Computed values

1. Zr3In2Ga (space group P4/mmm), -2.25% uniaxial strain along [100]: HSE06 density of states within about 0.2 eV of the Fermi energy 0.564 states/eV per atom, energy relative to the unstrained structure 6.229 meV atom⁻¹, longitudinal stress in uniaxial tension (+) or compression (−) -4.135 GPa
2. SSe3Sn2 (space group P3m1), on the lattice of Mo2SSe3: LDA density of states within about 0.2 eV of the Fermi energy 0.532 states/eV per atom
3. HfIrSi (hafnium iridium silicide) (space group P-62m): r²SCAN density of states within about 0.2 eV of the Fermi energy 0.404 states/eV per atom
4. intermetallic HfCdMg2 (space group P4/mmm), on the lattice of TiCdMg2: BEEF-vdW density of states within about 0.2 eV of the Fermi energy 0.742 states/eV per atom, ⟨vF⟩ 4.140 10⁵ m/s, Voigt–Reuss–Hill shear modulus 29.11 GPa, Young's modulus (Voigt–Reuss–Hill average) 78.01 GPa, elastic constant C11 93.98 GPa, elastic constant C12 85.08 GPa
5. intermetallic Ni2CuSn (space group Fm-3m), +3% uniaxial strain along [110], other dimensions held: SOGGA11 density of states within about 0.2 eV of the Fermi energy 0.673 states/eV per atom, ⟨vF⟩ 5.136 10⁵ m/s, energy relative to the unstrained structure 6.564 meV atom⁻¹, longitudinal stress in uniaxial tension (+) or compression (−) 5.581 GPa
6. Zr4ZnSnC2 (zirconium zinc tin carbide) (space group P-6m2), on the lattice of Ta4ZnSnC2: BEEF-vdW density of states within about 0.2 eV of the Fermi energy 0.611 states/eV per atom
7. Rh7Ag (space group Fm-3m), +2.4% biaxial strain in the (001) plane: HSEsol density of states within about 0.2 eV of the Fermi energy 0.873 states/eV per atom, energy relative to the unstrained structure 16.23 meV atom⁻¹, mean in-plane stress (negative in compression) 7.871 GPa
8. C2Si3 (space group Imma): PBEsol density of states within about 0.2 eV of the Fermi energy 0.215 states/eV per atom
9. CaReSb2 (calcium rhenium antimonide) (space group P4/nmm), on the lattice of CaMnSb2: LAK density of states within about 0.2 eV of the Fermi energy 0.571 states/eV per atom
10. Re2S4Se2Ti (space group P3m1), at 1 GPa: vdW-DF3-opt2 density of states within about 0.2 eV of the Fermi energy 0.611 states/eV per atom
11. Al2CoHf2Ir2Ni (space group P-4m2), +2% uniaxial strain along [100]: PBEsol density of states within about 0.2 eV of the Fermi energy 0.504 states/eV per atom, electron spin polarization in an energy window around EF 17.45 %, maximum local spin moment 0.994 Bohr magnetons, energy relative to the unstrained structure 3.734 meV atom⁻¹, longitudinal stress in uniaxial tension (+) or compression (−) 3.871 GPa
12. In6Ag2Ga (space group P-3m1), on the lattice of Mg6Ag2Ga: r²SCAN density of states within about 0.2 eV of the Fermi energy 0.322 states/eV per atom